With scalar-relativistic MP2, we obtain for a pair of neutral Rh and Bi atoms in vacuum (lowest electronic state found, head-on collision, by centre-of-mass energy) (remark: not checked against measurements) a distance of closest approach (at 300 eV) of 1.013 Å.
With scalar-relativistic LDA, we obtain for a pair of neutral W and Hg atoms in vacuum (lowest electronic state found, head-on collision, by centre-of-mass energy) (remark: not checked against measurements; lacks spin-orbit coupling, which matters here) a distance of closest approach (at 1 eV) of 2.182 Å, a distance of closest approach (at 3 eV) of 2.038 Å, a distance of closest approach (at 10 eV) of 1.798 Å, a distance of closest approach (at 30 eV) of 1.546 Å and a distance of closest approach (at 100 eV) of 1.261 Å.
With scalar-relativistic Hartree-Fock, we obtain for a pair of neutral N and Cs atoms in vacuum (lowest electronic state found, head-on collision, by centre-of-mass energy) (remark: not checked against measurements) a distance of closest approach (at 3000 eV) of 0.2957 Å.
Calculations on an isolated pair of neutral Ar and Se atoms (lowest electronic state found, head-on collision, by centre-of-mass energy) with scalar-relativistic Hartree-Fock (remark: not checked against measurements) yield a distance of closest approach (at 1000 eV) of 0.528 Å and a distance of closest approach (at 3000 eV) of 0.3538 Å.